First-principles data

Within r²SCAN, Pd4ZnO8 [R-3m] is found to have a volume of 12.5 Å^3/atom.
Pt5CuSi [P4/mmm] was studied in HISS+SOC, where its volume equals 14.8 Å^3/atom.